DFT results

Q: What does DD-PBE0 on HSE06 geometries give for a hafnium atom occupying a zirconium lattice site adjacent to a lanthanum atom occupying a zirconium lattice site in baddeleyite (O₂Zr) (charge 0, spin 1/2, about C1 symmetry, nucleus: Zr with 7 O at 2.03 to 2.33 Å, 3.9 Å from the atom with the most spin) (remark: a lower, rearranged state exists)?
A: The e²qQ/h (⁹¹Zr) is 22.9 MHz and the net spin within the atom's Voronoi cell is 0.004 electrons.